Ga2O3 in the amorphous phase, Ga atom (neighbours O at 1.82, 1.92, 1.94 and 1.95 Å; H at 1.77 Å; nearest metal Ga at 3.10 Å; 1.77 Å from the defect) at interstitial H (charge 0; as H on metal; nearest metals Ga at 1.8 Å, Ga at 2.3 Å, Ga at 2.7 Å, Ga at 3.0 Å and Ga at 3.0 Å) by HSE06 on r²SCAN geometries (remark: a learned potential made the glass; this method's Ga and In couplings were 30 to 70% too small in two measured radicals; the isotropic part lacks core polarization; this form is never the stable one in HSE06) => A_iso(⁶⁹Ga) -106 MHz, smallest-magnitude principal component of the ⁶⁹Ga HFC tensor -78.0 MHz, principal value of A(⁶⁹Ga) with the second-largest magnitude -119 MHz, ⁶⁹Ga hyperfine principal value (largest in magnitude) -122 MHz